First-principles data

CHGNet 0.3.0 (machine-learned potential) predicts that Gd2Mo2O7 (space group C2/m) has a lowest optical phonon frequency at Γ (imaginary shown as negative) of 53.04 cm⁻¹.
PET-OMat-S (machine-learned potential) predicts that As3B3In2Sb2 (space group Imm2) has a lowest optical phonon frequency at Γ (imaginary shown as negative) of 22.89 cm⁻¹.